Computed values

According to PBEsol ΔSCF on r2SCAN+rVV10 geometries, an N atom (bonded to H and 2 Si, and to In of the surface) of intact adsorbed SiMe3(NHSiMe3) on clean InP(110) slab (surface concentration Γ = 0.68 nm⁻²) (remark: its lab check passed, but had no case like this) has a N 1s BE (vs. E$_{vac}$ of the adsorbate-free surface, one-point calibration to experiment) of 403.50 eV.
At the r2SCAN ΔSCF on r2SCAN+rVV10 geometries level, an N atom (in NH2; bonded to 2 H, and to Ga of the surface; accepting an H bond from O) of the adsorbed product of the step OH* + NH3 → NH2* + H2O on hydroxyl-covered β-Ga$_2$O$_3$(010) slab with 5.8 terminal and 5.8 bridging OH per nm² of surface (surface concentration Γ = 0.73 nm⁻²) (remark: its lab check passed, but had no case like this; the product may have lower forms) shows a N 1s BE (vs. E$_{vac}$ of the adsorbate-free surface, one-point calibration to experiment) of 403.13 eV.